Simulation summary

rhodium metal (Rh) (Fm-3m), cleavage fracture on a (111) plane decorated with W_Rh substitutional defects, 4.0 W per nm² or 1 per 4 primitive cells of the plane, neutral cell, cut between atomic planes 2.19 Å apart by r2SCAN meta-GGA (remark: r2SCAN probably overstates the clean faces' magnetism) => normal traction Tn at rigid opening δ = 0.25 Å 31.6 GPa, normal traction Tn at rigid opening δ = 0.45 Å 37.5 GPa, normal traction Tn at rigid opening δ = 0.65 Å 35.8 GPa, normal traction Tn at rigid opening δ = 0.9 Å 29.9 GPa, normal traction Tn at rigid opening δ = 1.4 Å 16.9 GPa, normal traction Tn at rigid opening δ = 2.2 Å 5.48 GPa
boron arsenide (BAs) (F-43m), cleavage along the (110) plane, cut between atomic planes 1.69 Å apart, with B and As outermost on both sides by r2SCAN meta-GGA => normal traction Tn at rigid opening δ = 0.15 Å 18.8 GPa, normal traction Tn at rigid opening δ = 0.3 Å 29.6 GPa, normal traction Tn at rigid opening δ = 0.45 Å 34.9 GPa, normal traction Tn at rigid opening δ = 0.6 Å 36.4 GPa, normal traction Tn at rigid opening δ = 0.8 Å 34.7 GPa, normal traction Tn at rigid opening δ = 1.05 Å 29.2 GPa
cobalt disilicide (CoSi2) (Fm-3m), cleavage fracture on a (111) plane decorated with P_Si substitutional defects, fluorite-type structure, 2.05 P per nm² or 1 per 4 primitive cells of the plane, neutral cell, cut between atomic planes 1.53 Å apart, with Si outermost on both sides by r2SCAN meta-GGA => normal traction Tn at rigid opening δ = 0.25 Å 26.7 GPa, normal traction Tn at rigid opening δ = 0.4 Å 29.4 GPa, normal traction Tn at rigid opening δ = 0.45 Å 29.2 GPa, normal traction Tn at rigid opening δ = 0.65 Å 26.0 GPa, normal traction Tn at rigid opening δ = 0.9 Å 20.0 GPa, normal traction Tn at rigid opening δ = 1.4 Å 6.95 GPa
germania (GeO2) (P42/mnm), cleavage along the (100) plane, rutile-type structure, cut between atomic planes 0.50 Å apart, with O outermost on both sides by r2SCAN meta-GGA => normal traction Tn at rigid opening δ = 1.4 Å 10.3 GPa, normal traction Tn at rigid opening δ = 1.9 Å 4.74 GPa, normal traction Tn at rigid opening δ = 2.6 Å 2.29 GPa, normal traction Tn at rigid opening δ = 3.6 Å 0.41 GPa
cobalt (Co) (P63/mmc), cleavage along the (10-11) plane, cut between atomic planes 1.56 Å apart by DFT (PBEsol) => normal traction Tn at rigid opening δ = 1.05 Å 30.1 GPa, normal traction Tn at rigid opening δ = 1.4 Å 21.3 GPa, normal traction Tn at rigid opening δ = 1.9 Å 11.5 GPa, normal traction Tn at rigid opening δ = 2.6 Å 4.22 GPa, normal traction Tn at rigid opening δ = 3.6 Å 0.63 GPa
Mo (Im-3m), cleavage through a sheet of V on Mo sites in the (100) plane, 2.52 V per nm² or 1 per 4 primitive cells of the plane, neutral cell, cut between atomic planes 1.58 Å apart by r2SCAN meta-GGA (remark: r2SCAN probably overstates the clean faces' magnetism) => normal traction Tn at rigid opening δ = 0.25 Å 32.1 GPa, normal traction Tn at rigid opening δ = 0.45 Å 41.8 GPa, normal traction Tn at rigid opening δ = 0.59 Å 43.2 GPa, normal traction Tn at rigid opening δ = 0.65 Å 43.0 GPa, normal traction Tn at rigid opening δ = 0.9 Å 39.6 GPa, normal traction Tn at rigid opening δ = 1.4 Å 27.0 GPa
zirconium trialuminide (ZrAl3) (I4/mmm), cleavage along the (001) plane, D023 structure, cut between atomic planes 2.14 Å apart, with 1 Al per cell outermost on one side and 2 Al per cell on the other by r2SCAN meta-GGA (remark: r2SCAN probably overstates the clean faces' magnetism) => normal traction Tn at rigid opening δ = 1.05 Å 18.6 GPa, normal traction Tn at rigid opening δ = 1.4 Å 14.2 GPa, normal traction Tn at rigid opening δ = 1.9 Å 8.29 GPa, normal traction Tn at rigid opening δ = 2.6 Å 2.98 GPa, normal traction Tn at rigid opening δ = 3.6 Å 0.72 GPa
tantalum mononitride (TaN) (Fm-3m), cleavage along the (111) plane, cut between atomic planes 1.27 Å apart, with Ta outermost on one side and N on the other by r2SCAN meta-GGA (remark: in r2SCAN the structure is unstable, or nearly so, even before it's strained) => normal traction Tn at rigid opening δ = 0.15 Å 19.2 GPa, normal traction Tn at rigid opening δ = 0.3 Å 32.1 GPa, normal traction Tn at rigid opening δ = 0.45 Å 39.8 GPa, normal traction Tn at rigid opening δ = 0.6 Å 42.6 GPa, normal traction Tn at rigid opening δ = 0.8 Å 40.3 GPa, normal traction Tn at rigid opening δ = 1.05 Å 32.4 GPa
molybdenum disilicide (MoSi2) (I4/mmm), cleavage fracture on a (001) plane decorated with Ge_Si substitutional defects, C11b structure, 2.44 Ge per nm² or 1 per 4 primitive cells of the plane, neutral cell, cut between atomic planes 1.33 Å apart, with Si outermost on both sides by r2SCAN meta-GGA => normal traction Tn at rigid opening δ = 2.2 Å 4.73 GPa
SiC (F-43m), cleavage on the (100) plane, cut between atomic planes 1.09 Å apart, with Si outermost on one side and C on the other by r2SCAN meta-GGA => normal traction Tn at rigid opening δ = 0.15 Å 41.7 GPa, normal traction Tn at rigid opening δ = 0.3 Å 72.8 GPa, normal traction Tn at rigid opening δ = 0.45 Å 88.6 GPa, normal traction Tn at rigid opening δ = 0.54 Å 89.6 GPa, normal traction Tn at rigid opening δ = 0.6 Å 90.3 GPa, normal traction Tn at rigid opening δ = 0.8 Å 80.6 GPa